First-principles data

Q: What does DFT (r2SCAN) give for a Si atom (bonded to 4 O at 1.62 to 1.63 Å; 3.0 Å into the amorphous SiO2 from the electrode's outer plane) in a stack of amorphous SiO2 between Pt(111) electrodes (remark: one small model of the interface; the stack has a lower, rebuilt form)?
A: The Bader charge of Si (ground state) is 3.35 e and the gain of electrons on the atom with a core hole (in the bands within about 1 eV of the Fermi level) is 0.01.

Q: What does HSE06-D3//r²SCAN+rVV10 give for aniline adsorbed on amorphous Si3N4 with 4.3 F and 4.3 NH per nm² (adsorbed as the whole molecule, 0.86 per square nanometre) (remark: not checked against measurements; one small patch, and a learned potential made the glass; the surface is metastable, as it has a lower form)?
A: The adsorption energy (negative if bound) is -1.01 eV.

Task: estimate the r²SCAN+rVV10 result for one H2 molecule in WO3 in the amorphous state (remark: not checked against measurements; a learned potential made the glass; its cells are open ones, with large voids; in some cells a structure isn't fully relaxed).
Answer: solution energy at the lowest site (from the free gas, negative if bound, median over 3 cells) -0.13 eV and solution energy at the lowest site with zero-point energy (from the free gas, negative if bound, median over 3 cells) -0.06 eV

Task: estimate the r²SCAN+rVV10 on rev-vdW-DF2 geometries result for an ordered monolayer of the sulfonic acid C8H18O3S (R-SO3H → RSO3* + ½ H2, R = octyl) on bare Al(111) surface (areal density 4.15 nm⁻², 2-molecule supercell) (remark: not checked against measurements; a thicker slab binds a little more weakly).
Answer: reaction energy per molecule (from the uncoated surface and the gas, negative if favourable) -2.75 eV

Task: estimate the PBEsol ΔSCF on r²SCAN+rVV10 geometries result for an I atom (in GeI2; bonded to Ge; one of 2 alike) of the adsorbed product of the step O-H* + O-GeI3* → (O)2GeI2* + HI (earlier: GeI4 binds at O-H and loses I as HI) on a-SiO2 with OH coverage of 4.1 nm⁻² (adsorbed at a surface density of 0.69 × 10¹⁴ per cm²) (remark: its lab check passed, but had no case like this; one small patch, and a learned potential made the glass; the surface is metastable, as it has a lower form; the product may have lower forms).
Answer: core-level I 3d5/2 binding energy (from the vacuum level of the adsorbate-free surface, calibrated to one measured line) 626.48 eV

Task: estimate the r²SCAN with half a core hole result for an O atom (neighbours Ga at 1.84 Å (which has 4 O), In at 2.09 Å (5 O), In at 2.30 Å (6 O)) in amorphous In-Ga-O with In:Ga = 3:1 (defect-free, melt-quenched sample 8, broadened by 1 eV, energy scale aligned to the experimental peak of ZnO) (remark: such values missed their lab check; a learned potential made the glass).
Answer: peak energy of the O K-edge absorption (5th of 5 peaks) 547.1 eV

Q: What does r²SCAN ΔSCF give for an In atom (with a share of the trapped electrons; neighbours O at 2.13, 2.14, 2.17 and 2.19 Å; nearest metal In at 2.72 Å; 1.77 Å from the defect) at an O vacancy (charge 0; the missing O was bonded to 3 In; nearest metals In at 1.8 Å, In at 2.0 Å, In at 2.5 Å, Zn at 3.4 Å and Ga at 3.5 Å) in amorphous InGaZnO_x (In/Ga/Zn molar ratio 2/3/1) (remark: not checked against measurements; a learned potential made the glass)?
A: The core-level In 3d binding-energy shift (relative to its element's mean in the defect-free film) is -0.10 eV.

Task: estimate the HSE06-D3(BJ)//r²SCAN+rVV10 result for the etch step (*Si)GeH3 + H(g) → *Si• + GeH4(g) (H• breaking the last Ge-Si back bond, from the Ge side; once the site has reacted with 2 H2) on H-terminated Si0.5Ge0.5(100)-(2×1) with one H per dimer atom (pre-reaction Ge–H 1.53/1.53/1.54 Å, Ge–Si 2.40 Å at the reacting Ge, 2.40 Å bond cleaved, 1.22 nm² in-plane cell) (remark: this method missed its lab check on barriers; no saddle was found; one random arrangement of the alloy; semilocal DFT tends to lower or remove radicals' barriers).
Answer: overall barrier (largest rise from any state to a later one, desorption included) 0.37 eV

Task: estimate the ωB97X-V result for the product complex for the gas-phase ligand-exchange reaction MoH2(O)Cl2 + AlH3 → MoH3(O)Cl + AlH2Cl (multiplicity: singlet).
Answer: Al-Cl distance (bond that the reaction forms) 2.10 Å and Al-Cl Mayer bond order (bond that the reaction forms) 1.18

Q: What does r²SCAN+rVV10 give for a lone Ni ad-atom on Pt(100) (remark: this method missed its lab check on barriers)?
A: The hopping diffusion barrier in the easiest direction is 0.973 eV and the barrier for exchange with a surface atom is 0.666 eV.

Task: estimate the PBEsol on HSE06 geometries result for the nitrogen–nitrogen complex (N_O–N_O) in cubic Y2O3 (charge +2, spin 1, about C2 symmetry, nucleus: Y with 5 O at 2.17 to 2.28 Å and 1 N at 2.56 Å, 2.56 Å from the atom with the most spin, mean of 4 alike) (remark: the isotropic part lacks core polarization).
Answer: isotropic ⁸⁹Y hyperfine coupling a -10.3 MHz and axial ⁸⁹Y hyperfine coupling b (A∥ = a + 2b) -1.38 MHz

Task: estimate the rev-vdW-DF2 result for the Si-terminated ZrSi2(021) slab with Sc substituted at one Si site 0.4 Å below the surface (axes c < a < b) (remark: run without spin, though it may be magnetic).
Answer: height of Sc above the clean surface's top atoms 0.11 Å, displacement of Sc from the lattice site 0.62 Å, distance from Sc to the nearest Si 2.72 Å, distance from Sc to the nearest Zr 2.97 Å, Bader charge of Sc 1.06 e and largest displacement of a host atom 0.21 Å